[hybrid DFT (HSE06)] orthorhombic silver indium hafnium sulfide (AgInHfS3) (Cmcm), (110) facet, 10.5 Å film: electron affinity = 4.1 eV